{"formula": "OH-terminated amorphous SiO2 (4.1 OH nm⁻²)", "case": "C atom (bonded to 3 H and N; one of 6 alike) of intact adsorbed Al(NMe2)3, coverage = 0.69/nm2", "xc": "r²SCAN+rVV10", "remark": "one small patch, and a learned potential made the glass; the surface is metastable, as it has a lower form; at best metastable, as a reacted form is lower", "d_C-H [angstrom]": 1.09, "d_C-N [angstrom]": 1.48, "height above the topmost non-hydrogen atom of the adsorbate-free surface [angstrom]": 1.2}